Simulation summary

rev-vdW-DF2 predicts that the band of the O-H stretch of weakly hydrogen-bonded OH bonded to Si (the higher in wavenumber of 2 such; 2 modes per cell) at the reacting site after the step O-Ru(C5H5)* + HCOOH → O-Ru(O2CH)* + CpH (earlier: RuCp2 binds at O-H and loses Cp as CpH) on alpha-cristobalite SiO$_2$ (101) surface carrying 4.9 × 10¹⁴ single silanols/cm² (1.6 nm² cell) (remark: the product may have lower forms) has an average bond length for the stretching mode of 0.977 angstrom.